DFT (r2SCAN) predicts that tetragonal Ca2IrCu3Ga4 (space group No. 115) has an Ir 5d orbital occupancy per atom of 8.2, an EF-referenced center of mass of the occupied Ir 5d partial DOS of -2.69 eV, a Cu 3d orbital occupancy per atom of 9.7, an EF-referenced center of mass of the occupied Cu 3d partial DOS of -3.38 eV, a Ga 4s orbital occupancy per atom of 1.3 and an EF-referenced center of mass of the occupied Ga 4s partial DOS of -6.52 eV.